{"compound": "Sn_5 on clean β-Mo2N(001)", "system": "lowest form found, unreacted with the surface", "method": "RPBE", "remark": "the same calculation in r2SCAN+rVV10 missed its lab check", "average adatom–adatom binding energy per atom of the cluster, isolated-adatom reference (positive = attractive) [eV]": -0.08, "E_(N−1) + E_1 − E_N (adsorbed clusters and isolated adatom) [eV]": -0.04, "E_b = (E_slab + n E_atom − E_cluster/slab)/n [eV]": 3.44, "dissociation energy into adsorbed 3-atom and 2-atom clusters [eV]": 0.50}
{"compound": "abstraction MoF6(g) + H(g) → MoF5(g) + HF(g)", "method": "CCSD(T)//ωB97X-D3(BJ)", "remark": "the same calculation in ωB97M-V missed its lab check on activation energies; its basis overbinds saddles with such heavy atoms, so the barrier is probably too low", "298 K activation enthalpy for the doublet channel measured from the separated-reactant asymptote [kJ mol⁻¹]": 47.4}
{"compound": "TiN", "space_group": "Fm-3m", "system": "unsupported (100) film with a thickness of 0.64 nm, made, 3 atomic layers", "method": "RPBE on rescaled r2SCAN geometries", "remark": "this method missed its lab check on elements' work functions", "work function [eV]": 2.75}
{"compound": "non-crystalline In–Ga–Zn oxide with [In]:[Ga]:[Zn] = 2:3:1", "system": "O atom (bonded to 1 In, 1 Ga and 1 Zn; 3.45 Å from the defect) at interstitial H (charge +1; as a hydroxyl; nearest metals In at 2.7 Å, In at 2.8 Å, In at 2.9 Å, In at 2.9 Å and In at 3.0 Å)", "method": "HSE06 on r2SCAN geometries", "remark": "such values missed their lab check; a learned potential made the glass", "nuclear quadrupole coupling constant C_Q of ¹⁷O [MHz]": 5.53}
{"compound": "InGaZnO4 (R3m) with Y on 25% of the Zn sites (3.1×10²¹ cm⁻³)", "system": "crystal with Ga and Zn in separate layers, periodic array of neutral dopants, at the undoped r2SCAN lattice, no spin-orbit coupling", "method": "HSE06 on r2SCAN geometries", "remark": "not checked against measurements", "rms electron–impurity matrix element times supercell volume at momentum transfer 1.12 Å⁻¹, 2.69 eV from the band edge [eV Å³]": 33}
{"compound": "the reaction C2H5* → C2H4* + H* on Si-terminated IrSi(011) (axes b < a < c)", "method": "rev-vdW-DF2", "C-H bond length in the transition state (breaking bond) [Å]": 1.97, "ν‡ (magnitude of the imaginary frequency, fixed slab) [1/cm]": 142, "net Bader charge of the adsorbate at the transition state [e]": -0.25, "change in forward activation energy on including zero-point energy [eV]": -0.15}
{"compound": "amorphous InGaZnO4 of low density (5.53 g/cm³)", "system": "Ga atom (bonded to 4 O at 1.84 to 1.91 Å), defect-free, quenched sample 8", "method": "r2SCAN with semicore states", "remark": "such values missed their lab check; a learned potential made the glass", "⁷¹Ga quadrupole coupling C_Q (eQV_zz/h) [MHz]": 13.2}
{"compound": "cyclopentadienyl dissociation to cyclo[CCHCHCHCH] + H on Al3Sc(111) (Al/Sc-terminated, all species adsorbed)", "method": "r2SCAN+rVV10//rev-vdW-DF2", "remark": "not checked against measurements", "reaction energy E_rxn, non-interacting separate adsorbates [eV]": 0.05}